Calculated properties

| formula | system | theory | ⁶⁹Ga nuclear quadrupole coupling eQV_zz/h [MHz] | EFG asymmetry (V_xx − V_yy)/V_zz | local spin population from Voronoi analysis [electrons] | s-orbital spin population in the atom's PAW sphere [electrons] | atomic p spin population ρ_p (PAW sphere) [electrons] | integrated d spin density inside the atomic PAW sphere [electrons] |
|---|---|---|---|---|---|---|---|---|
| alpha-GaN | complex of a N monovacancy and a Fe substitutional on Ga (V_N–Fe_Ga), charge +2, spin 2, about Cs symmetry, nucleus: Ga with 4 N at 1.93 to 1.96 Å, 3.21 Å from the atom with the most spin, mean of 2 alike | HSE06 | 7.93 | 0.20 | 0.011 | 0.003 | 0.006 | 0.004 |